Relaxed structures from a DFT study of Ge on In's site at the P core of the perfect 60° dislocation in InP (F-43m)

They can include metastable forms and reference structures, such as a clean host or a free molecule. Learned potentials proposed many of the starting structures, and made any amorphous part.

The defect in the dipole's cell (GeIn287P288), relaxed in r2SCAN:
576
Lattice="19.6787 -20.5315 -0.9592 23.5939 20.5315 0.4259 0 0 16.707" pbc="T T T"
P 23.922 -3.847 -0.06
In 19.055 -2.971 -0.069
In 26.337 -2.992 -0.056
P 16.711 -3.891 0.039
P 21.711 -7.256 0.124
P 29.089 -7.189 0.137
In 24.119 -6.407 0.091
P 31.574 -3.567 0.095
P 21.51 -17.53 0.211
In 23.965 -16.653 0.204
P 24.135 -14.088 0.224
In 26.583 -13.258 0.231
P 26.642 -10.672 0.192
In 21.78 -9.816 0.2
In 29.078 -9.802 0.218
In 16.919 -6.43 0.203
In 31.518 -6.221 0.194
In 16.805 -16.677 0.27
P 16.949 -14.121 0.337
In 19.345 -13.241 0.263
P 19.379 -10.684 0.26
P 11.492 -0.903 0.266
In 14.626 -9.868 0.396
P 14.563 -7.334 0.404
Ge 12.018 -3.199 0.402
In 34.201 -2.892 0.412
P 12.245 -10.719 0.53
In 9.863 -6.655 0.619
P 42.139 -0.461 0.585
In 37.471 0.437 0.619
P 9.927 -4.13 0.746
P 35.001 -0.412 0.692
P 7.436 -7.309 0.758
P 38.002 2.959 0.77
In 5.361 -2.922 0.925
In 33.446 4.061 0.939
In 35.858 7.293 0.889
P 33.441 6.569 1.002
P 6.037 -0.433 1.134
In 1.315 0.47 1.106
P 31.09 3.173 1.064
In 31.028 10.695 1.104
In 8.552 0.382 1.162
P 9.206 2.89 1.196
In 28.665 7.354 1.176
P 28.632 9.883 1.206
In 11.788 3.619 1.302
P 11.771 6.255 1.262
P 26.315 6.428 1.304
In 14.19 7.209 1.325
P 14.209 9.823 1.259
P 21.489 9.815 1.343
In 16.645 10.673 1.326
In 23.885 10.696 1.307
P 16.728 13.257 1.328
P 23.957 13.253 1.345
In 26.35 14.154 1.295
In 26.446 3.881 1.355
P 19.116 6.392 1.385
In 21.52 7.254 1.37
In 19.174 14.095 1.367
P 19.41 16.658 1.436
P 26.557 16.705 1.392
In 21.866 17.549 1.438
P 14.946 -0.532 1.512
P 16.861 2.959 1.454
P 24.105 2.961 1.469
In 19.269 3.831 1.476
In 17.293 0.42 1.647
P 22.157 -0.462 1.726
P 29.313 -0.421 1.713
In 24.524 0.427 1.713
P 20.267 -3.849 2.043
In 22.654 -2.988 2.003
In 31.421 0.846 2.023
P 27.67 -3.802 2.068
In 15.482 -2.987 2.072
In 30.118 -2.899 2.122
P 25.372 -7.243 2.192
In 20.491 -6.399 2.205
In 27.797 -6.379 2.209
In 20.351 -16.658 2.306
P 20.522 -14.099 2.346
In 22.939 -13.23 2.314
P 22.99 -10.665 2.291
P 30.278 -10.723 2.32
In 25.414 -9.818 2.274
P 18.111 -7.275 2.296
P 32.732 -7.161 2.307
P 13.14 -3.906 2.348
P 17.932 -17.566 2.35
In 15.807 -13.235 2.439
In 18.193 -9.824 2.353
P 15.809 -10.694 2.476
In 13.341 -6.47 2.463
In 35.204 -6.385 2.454
P 35.397 -3.806 2.508
In 11.051 -9.925 2.636
In 37.913 -2.995 2.57
P 11.015 -7.412 2.709
P 38.565 -0.484 2.701
In 41.014 0.434 2.681
In 34.05 0.683 2.821
In 6.298 -6.437 2.868
In 8.831 -3.147 2.892
In 36.949 3.919 2.871
P 6.432 -3.9 2.966
P 34.556 3.166 3.006
P 37.015 6.447 2.963
In 32.258 7.372 3.105
P 2.451 -0.423 3.189
In 4.915 0.475 3.227
In 29.915 4.04 3.164
P 32.219 9.887 3.176
P 9.552 -0.711 3.274
P 5.473 3 3.25
In 7.985 3.796 3.282
P 8.103 6.38 3.284
P 29.87 6.551 3.251
In 10.567 7.191 3.339
In 13.007 10.747 3.333
In 27.451 10.727 3.307
P 13.145 2.854 3.406
P 27.641 3.011 3.448
P 15.455 6.376 3.431
In 25.115 7.284 3.396
P 17.865 9.815 3.421
P 25.073 9.835 3.388
In 20.285 10.671 3.432
P 27.496 13.268 3.366
In 22.784 14.118 3.441
In 13.588 0.286 3.481
In 15.564 3.794 3.512
In 22.896 3.843 3.545
P 22.737 6.398 3.461
In 17.878 7.241 3.465
P 20.369 13.236 3.453
P 23.02 16.675 3.518
In 25.439 17.593 3.492
P 20.516 2.968 3.583
P 18.544 -0.451 3.777
P 25.753 -0.471 3.836
In 20.92 0.427 3.783
In 28.073 0.498 3.764
P 23.92 -3.847 4.116
In 19.016 -2.973 4.097
In 26.336 -2.992 4.121
P 16.657 -3.875 4.192
P 21.708 -7.254 4.302
P 29.09 -7.188 4.315
In 24.117 -6.407 4.269
P 31.574 -3.566 4.272
P 21.513 -17.53 4.388
In 16.806 -16.677 4.449
In 23.969 -16.654 4.383
P 24.136 -14.088 4.402
In 26.584 -13.257 4.409
In 19.346 -13.239 4.441
P 19.378 -10.681 4.439
P 26.643 -10.671 4.37
In 21.779 -9.815 4.378
In 29.079 -9.801 4.396
In 16.9 -6.412 4.374
In 31.519 -6.22 4.372
P 11.436 -0.615 4.423
P 16.95 -14.121 4.517
In 14.613 -9.824 4.559
P 14.53 -7.282 4.553
In 12.052 -3.064 4.59
In 34.202 -2.892 4.59
P 12.246 -10.713 4.708
In 9.822 -6.621 4.814
P 42.142 -0.46 4.762
In 37.471 0.437 4.797
P 7.411 -7.334 4.939
P 35.002 -0.411 4.87
P 38.002 2.96 4.947
P 9.812 -4.132 4.957
In 5.391 -2.933 5.083
In 33.446 4.064 5.115
In 35.859 7.3 5.065
P 31.091 3.175 5.24
P 33.442 6.573 5.177
P 6.048 -0.444 5.313
In 8.571 0.389 5.339
In 1.319 0.469 5.282
In 31.015 10.68 5.282
P 9.214 2.899 5.373
P 11.775 6.26 5.439
In 28.66 7.346 5.353
P 14.211 9.829 5.437
P 28.62 9.872 5.383
In 11.796 3.618 5.47
In 26.444 3.878 5.532
P 26.31 6.424 5.481
In 14.19 7.216 5.503
In 21.523 7.256 5.547
P 21.491 9.817 5.519
In 16.647 10.678 5.504
In 23.888 10.697 5.483
P 16.73 13.261 5.506
P 23.961 13.254 5.519
In 19.176 14.097 5.544
In 26.354 14.154 5.469
P 16.863 2.965 5.63
P 24.104 2.958 5.645
P 19.119 6.395 5.562
P 19.412 16.66 5.614
P 26.576 16.702 5.557
In 21.867 17.55 5.615
P 14.933 -0.54 5.674
In 19.27 3.832 5.653
In 17.275 0.421 5.824
P 22.157 -0.462 5.906
P 29.312 -0.421 5.89
In 24.523 0.425 5.891
P 20.25 -3.846 6.208
P 27.668 -3.802 6.246
In 22.642 -2.991 6.174
In 31.421 0.847 6.198
In 15.501 -2.993 6.293
In 30.116 -2.898 6.299
P 25.371 -7.244 6.37
In 20.48 -6.395 6.379
In 27.796 -6.379 6.387
P 17.933 -17.565 6.528
In 20.352 -16.658 6.483
P 20.522 -14.099 6.524
In 22.94 -13.231 6.492
P 22.989 -10.665 6.468
P 30.279 -10.722 6.498
In 18.185 -9.816 6.526
In 25.414 -9.819 6.453
P 18.096 -7.267 6.465
P 32.732 -7.159 6.484
In 15.802 -13.219 6.608
P 15.797 -10.675 6.639
In 35.205 -6.384 6.632
In 13.356 -6.474 6.677
P 13.217 -3.952 6.657
P 35.399 -3.805 6.685
In 37.916 -2.995 6.748
In 11.047 -9.916 6.811
P 11.016 -7.407 6.878
P 38.568 -0.484 6.878
In 41.017 0.434 6.858
In 6.285 -6.441 7.046
In 34.049 0.684 6.997
In 36.949 3.922 7.047
In 8.784 -3.169 7.081
P 37.014 6.45 7.138
P 6.386 -3.907 7.165
P 34.556 3.167 7.181
In 29.914 4.038 7.341
In 32.257 7.37 7.282
P 2.453 -0.427 7.365
In 4.919 0.464 7.4
P 5.477 2.992 7.426
P 29.869 6.549 7.427
P 32.218 9.883 7.353
P 9.53 -0.731 7.459
In 7.987 3.797 7.458
P 8.105 6.38 7.461
In 10.57 7.191 7.515
In 13.007 10.749 7.511
In 27.446 10.723 7.485
P 27.485 13.261 7.546
In 13.56 0.276 7.63
P 13.141 2.85 7.579
P 27.64 3.01 7.626
P 15.454 6.375 7.607
P 22.735 6.396 7.639
In 17.877 7.239 7.641
In 25.113 7.282 7.574
P 17.865 9.814 7.597
P 25.069 9.832 7.565
In 20.285 10.67 7.609
P 20.371 13.236 7.629
In 22.786 14.117 7.616
In 15.558 3.791 7.686
In 22.896 3.842 7.723
P 23.029 16.673 7.691
In 25.451 17.589 7.659
P 20.516 2.969 7.76
In 28.072 0.496 7.941
P 18.542 -0.453 7.951
P 25.752 -0.472 8.014
In 20.916 0.428 7.96
P 23.91 -3.846 8.29
In 19.044 -2.971 8.29
In 26.328 -2.993 8.297
In 24.111 -6.406 8.443
P 16.698 -3.875 8.401
P 31.574 -3.567 8.448
P 26.643 -10.676 8.548
P 21.701 -7.251 8.475
P 29.09 -7.191 8.492
In 31.518 -6.222 8.549
P 21.514 -17.534 8.564
In 16.803 -16.67 8.622
In 23.971 -16.66 8.557
P 24.138 -14.093 8.579
In 26.586 -13.263 8.588
In 19.342 -13.235 8.615
P 19.372 -10.677 8.612
In 21.774 -9.812 8.552
In 29.079 -9.804 8.575
In 16.903 -6.413 8.559
P 11.422 -0.632 8.597
P 16.944 -14.112 8.687
In 14.618 -9.839 8.747
P 14.543 -7.306 8.756
In 12.069 -3.081 8.798
In 34.202 -2.891 8.766
P 12.244 -10.714 8.882
P 42.146 -0.462 8.939
In 9.823 -6.627 8.982
P 35.002 -0.411 9.045
In 37.471 0.438 8.972
P 7.41 -7.337 9.114
P 9.816 -4.139 9.132
P 38.002 2.961 9.122
In 35.857 7.3 9.241
In 5.362 -2.934 9.275
In 33.446 4.062 9.292
P 31.091 3.172 9.416
P 33.441 6.569 9.354
P 6.043 -0.45 9.495
In 8.566 0.389 9.515
In 1.324 0.464 9.46
In 28.659 7.344 9.53
In 31.013 10.678 9.457
P 9.212 2.896 9.552
In 11.793 3.614 9.643
P 11.774 6.256 9.616
P 14.21 9.827 9.614
P 28.618 9.869 9.56
In 26.346 14.15 9.648
In 26.443 3.876 9.709
P 19.115 6.391 9.738
P 26.308 6.421 9.658
In 14.19 7.213 9.679
In 21.519 7.252 9.724
P 21.487 9.813 9.696
In 16.647 10.676 9.681
In 23.883 10.694 9.661
P 16.731 13.26 9.682
P 23.954 13.25 9.698
In 19.177 14.096 9.721
P 26.554 16.699 9.743
P 14.924 -0.554 9.837
P 16.857 2.958 9.805
P 24.102 2.957 9.824
In 19.265 3.827 9.83
P 19.417 16.659 9.79
In 21.875 17.547 9.79
In 17.264 0.412 9.994
P 22.153 -0.463 10.083
P 29.312 -0.422 10.066
In 24.52 0.424 10.069
P 20.257 -3.847 10.405
P 27.668 -3.803 10.418
In 22.646 -2.991 10.359
In 31.421 0.845 10.375
P 25.37 -7.244 10.542
In 15.496 -3 10.478
In 30.116 -2.899 10.474
P 22.988 -10.665 10.64
In 25.412 -9.818 10.626
P 18.1 -7.269 10.649
In 20.483 -6.397 10.56
In 27.795 -6.38 10.561
P 17.932 -17.565 10.7
In 20.351 -16.658 10.655
P 20.521 -14.099 10.696
In 22.938 -13.231 10.664
P 30.279 -10.73 10.676
In 18.186 -9.817 10.707
P 32.732 -7.163 10.661
In 15.803 -13.225 10.79
P 15.8 -10.682 10.827
In 35.204 -6.386 10.808
In 13.355 -6.473 10.861
P 13.213 -3.951 10.896
P 35.399 -3.807 10.861
In 37.916 -2.995 10.922
In 11.047 -9.92 10.985
In 41.015 0.434 11.031
P 11.017 -7.411 11.05
P 38.566 -0.484 11.053
In 6.283 -6.444 11.218
In 8.781 -3.181 11.24
In 34.05 0.683 11.174
In 36.949 3.92 11.223
P 6.382 -3.91 11.345
P 37.015 6.447 11.313
P 34.556 3.166 11.358
P 2.455 -0.428 11.548
In 29.915 4.037 11.518
In 32.257 7.367 11.459
P 32.218 9.881 11.528
P 9.533 -0.745 11.631
In 4.924 0.46 11.583
P 5.474 2.989 11.606
In 7.986 3.782 11.64
P 8.106 6.369 11.643
P 29.869 6.547 11.604
In 10.571 7.18 11.695
P 25.066 9.829 11.743
In 13.006 10.744 11.689
In 27.443 10.72 11.661
P 27.483 13.259 11.723
In 13.556 0.269 11.788
P 13.138 2.842 11.756
P 27.641 3.009 11.802
P 15.451 6.368 11.784
P 22.732 6.393 11.816
In 17.874 7.235 11.818
In 25.11 7.279 11.75
P 17.863 9.81 11.775
In 20.283 10.667 11.786
P 20.368 13.233 11.807
In 22.784 14.115 11.796
In 25.445 17.589 11.848
P 20.509 2.963 11.938
In 15.555 3.784 11.862
In 22.89 3.838 11.9
P 23.024 16.672 11.874
P 18.531 -0.46 12.126
In 20.908 0.422 12.136
In 28.073 0.496 12.118
P 25.753 -0.472 12.189
P 23.923 -3.848 12.467
In 19.024 -2.976 12.478
In 26.337 -2.993 12.473
In 24.116 -6.408 12.62
P 16.668 -3.878 12.605
P 31.574 -3.567 12.624
P 21.51 -17.531 12.739
In 23.966 -16.654 12.731
P 26.641 -10.672 12.722
In 21.778 -9.816 12.728
In 29.078 -9.803 12.748
P 21.708 -7.255 12.651
P 29.089 -7.19 12.667
In 16.907 -6.415 12.74
In 31.518 -6.222 12.725
In 16.805 -16.677 12.798
P 24.134 -14.088 12.753
In 26.582 -13.259 12.76
In 19.345 -13.24 12.79
P 19.377 -10.683 12.787
P 11.421 -0.619 12.775
P 16.949 -14.122 12.863
In 14.617 -9.838 12.931
P 14.542 -7.299 12.943
In 34.202 -2.892 12.942
In 12.043 -3.067 13.008
P 12.246 -10.721 13.055
In 9.821 -6.636 13.149
P 42.139 -0.461 13.114
In 37.471 0.437 13.149
P 35.002 -0.412 13.222
P 7.409 -7.34 13.287
P 9.802 -4.146 13.303
P 38.001 2.959 13.299
In 35.859 7.293 13.416
In 5.374 -2.936 13.46
In 33.445 4.062 13.469
P 33.441 6.57 13.532
In 1.315 0.469 13.633
P 31.09 3.174 13.594
In 31.013 10.674 13.631
P 6.053 -0.453 13.682
In 8.595 0.35 13.706
P 9.208 2.869 13.739
In 28.659 7.343 13.705
P 28.618 9.868 13.736
In 11.786 3.583 13.826
P 11.773 6.234 13.797
P 26.308 6.421 13.834
P 14.208 9.818 13.792
In 23.883 10.692 13.838
In 26.348 14.149 13.825
In 26.443 3.876 13.885
P 19.111 6.383 13.915
In 14.185 7.202 13.857
In 21.515 7.248 13.902
P 21.486 9.81 13.874
In 16.643 10.671 13.858
P 23.955 13.249 13.876
P 16.728 13.256 13.859
In 19.174 14.094 13.898
P 26.564 16.698 13.926
P 14.9 -0.562 14.026
P 16.846 2.943 13.984
P 24.103 2.957 13.999
In 19.256 3.819 14.008
P 19.411 16.657 13.967
In 21.866 17.549 13.967
P 29.312 -0.421 14.243
In 17.255 0.396 14.173
In 24.522 0.425 14.243
P 22.156 -0.465 14.256
In 22.658 -2.99 14.531
P 20.274 -3.852 14.571
P 27.671 -3.802 14.598
In 31.421 0.846 14.552
P 25.372 -7.244 14.721
In 20.492 -6.402 14.735
In 27.797 -6.379 14.738
In 15.468 -2.99 14.69
In 30.118 -2.899 14.652
In 20.35 -16.658 14.834
In 22.938 -13.23 14.842
P 22.989 -10.665 14.819
P 30.277 -10.727 14.85
In 25.414 -9.818 14.803
P 18.111 -7.279 14.821
P 32.731 -7.163 14.837
P 17.931 -17.566 14.879
P 20.521 -14.099 14.874
In 18.193 -9.827 14.882
In 15.806 -13.236 14.963
P 15.808 -10.696 14.998
In 35.203 -6.386 14.984
P 35.397 -3.807 15.038
In 13.353 -6.51 15.058
In 37.913 -2.995 15.1
In 11.049 -9.943 15.159
P 11.015 -7.432 15.213
P 13.141 -3.965 15.158
P 38.565 -0.485 15.231
In 41.014 0.434 15.21
In 6.287 -6.451 15.393
In 8.785 -3.199 15.416
In 34.049 0.682 15.351
In 36.949 3.918 15.401
P 6.392 -3.916 15.537
P 34.556 3.165 15.535
P 37.014 6.446 15.492
In 32.255 7.366 15.637
P 2.445 -0.424 15.72
In 4.906 0.474 15.746
In 29.914 4.037 15.695
P 32.215 9.88 15.705
P 5.469 2.999 15.779
In 7.981 3.794 15.811
P 8.102 6.377 15.813
P 29.867 6.548 15.781
In 27.447 10.721 15.838
P 9.576 -0.79 15.859
In 10.567 7.185 15.863
In 25.113 7.281 15.927
P 25.07 9.831 15.92
In 13.006 10.745 15.863
P 27.486 13.26 15.902
In 13.585 0.22 16.038
P 13.111 2.784 15.952
P 27.64 3.01 15.979
In 15.537 3.753 16.044
P 15.441 6.344 15.961
P 22.735 6.395 15.992
In 17.865 7.223 15.994
P 17.859 9.801 15.951
In 20.279 10.663 15.962
P 20.366 13.23 15.983
In 22.781 14.114 15.972
P 23.019 16.672 16.048
In 25.438 17.591 16.021
P 20.514 2.966 16.113
In 22.895 3.84 16.075
P 18.541 -0.458 16.3
In 20.917 0.425 16.309
In 28.073 0.497 16.294
P 25.753 -0.472 16.366
